First-principles data

r2SCAN+D3(BJ) gives BrClSb₂Se₂ (space group Cm) a direction-averaged hole mass mh (harmonic mean) of 0.900 mₑ, an ω_max(Γ) of the simulation cell of 230.3 cm-1 and a ΔE_mix vs. P63mc SbSeCl and P63mc SbSeBr of 1.441 meV per atom.
r2SCAN predicts that ordered ZnS₀.₅Te₀.₅ (space group P3m1) (+1.5% uniaxial deformation along [0001]) has a mean atomic volume of 24.1 A^3/atom.
PBEsol gives CsCuSe (space group Cmcm) (uniaxial [100] strain of +2.4%, laterally clamped) (remark: without LO-TO splitting) a top zone-centre optical mode of 338 cm-1.
MACE-MPA-0 (machine-learned potential) predicts that ordered AlP₀.₇₅As₀.₂₅ (space group P4̄m2) (ε_biax = +2% in the (001) plane, all other strains zero) has a wavenumber of the lowest-lying optical phonon at the Brillouin zone centre (negative if imaginary) of 106.7 cm-1.
HSE06 gives Ga₂NbSb₂Zr (space group P4mm) a bulk modulus B of 109 GPa.
r2SCAN gives ordered MgAl₂.₅In₀.₅ (space group C222) a density ρ of 3.366 g/cm3, a mean nearest-neighbor separation of 2.905 angstrom, an a-axis length of 5.892 angstrom, a b of 8.444 angstrom, a c-axis lattice parameter of 5.917 angstrom and an avg. distance from In to its 12 NNs of 2.978 angstrom.
TM predicts that GaW₃ (space group Pm3̄n) has an E_f of 0.00 eV per atom.
PBEsol predicts that ordered Ba₀.₂₅Ca₀.₇₅Se (space group P4/mmm) has an elastic constant C13 of 16.95 GPa, an elastic constant C33 of 110.0 GPa, an elastic constant C44 of 21.66 GPa, a Poisson's ratio from the Hill-averaged bulk and shear moduli of 0.245, a vL (polycrystal) of 4.517 km s⁻¹ and a speed of sound (shear waves, polycrystal) of 2.626 km s⁻¹.
PBEsol predicts that AuCsF₆Rb (space group Cm) (+3% biaxial strain parallel to (010)) has a wavenumber of the lowest-lying optical phonon at the Brillouin zone centre (negative if imaginary) of 48.18 cm-1.
LDA predicts that BaBiO₆SrV (space group R3) has a computed minimum direct energy gap of 1.442 eV.
PBEsol predicts that CuNiRu (space group P4mm) (remark: without LO-TO splitting) has a top zone-centre optical mode of 285 cm-1.
PBEsol gives BaBiFMg (space group P4/nmm) (-2% biaxial strain parallel to (001)) (remark: without LO-TO splitting) a top zone-centre optical mode of 275 cm-1.
SOGGA predicts that ZrTa3Ge2 (space group Fmm2) has a density of states N(E) averaged over approximately EF ± 0.2 eV of 0.557 states/eV per atom.
HSE06+BSE predicts that CsF₄Ga (space group P4/mmm) has a binding energy of the lowest zero-momentum exciton of 1.491 eV, an excitation energy of the lowest-lying bright excitonic state of 6.778 eV and a BSE refractive index at 589 nm of 1.561.
HSE06 predicts that CdK₂O₄Zr (space group I4̄) (remark: doubtful: it relaxed to a cell whose proportions differ from the given one's by over 8%; without LO-TO splitting) has a top zone-centre optical mode of 735 cm-1.
HSE06 predicts that GeMg₂N₄Sn (space group Pmn2₁) (-0.5% uniaxial deformation along [100]) has a computed Eg of 2.79 eV.
HSE06 gives CoFeScZr (space group P4mm) a computed Eg of 0.00 eV.
MACE-MPA-0 (machine-learned potential) predicts that AlMnOs (space group P4/nmm) has an elastic constant C44 of 144.8 GPa, a Poisson's ratio from the Hill-averaged bulk and shear moduli of 0.276, a vL (polycrystal) of 5.589 km s⁻¹, a speed of sound (shear waves, polycrystal) of 3.109 km s⁻¹ and a θD^el of 439.7 K.
rVV10 gives AlBiClS₄Sb (space group Cm) a computed minimum direct energy gap of 1.524 eV.
r2SCAN predicts that Hg₂S₃Se₃Zn₄ (space group P3m1) (-1% uniaxial deformation along [0001]) has a wavenumber of the lowest-lying optical phonon at the Brillouin zone centre (negative if imaginary) of 19.86 cm-1.
PBEsol predicts that Ba2CaWO6 (space group I4/m) has a G_VRH of 50.13 GPa, a VRH Young's modulus of 132.4 GPa, an elastic constant C11 of 198.6 GPa, an elastic constant C12 of 85.07 GPa and an elastic constant C13 of 76.00 GPa.
MACE-MPA-0+D3(BJ) (machine-learned potential) predicts that SrHgAsH (space group P3m1) has an elastic constant C44 of 34.68 GPa, a Poisson's ratio from the Hill-averaged bulk and shear moduli of 0.269, a vL (polycrystal) of 3.461 km s⁻¹, a speed of sound (shear waves, polycrystal) of 1.944 km s⁻¹ and a θD^el of 234.2 K.
HSE06 predicts that CuNi₂Ru (space group P6̄m2) (+1% biaxial strain parallel to (112̄0)) has a computed Eg of 0.00 eV.
PET-OMat-S (machine-learned potential) gives Mg4SSe2Te (space group P-4m2) a wavenumber of the lowest-lying optical phonon at the Brillouin zone centre (negative if imaginary) of 49.23 cm-1.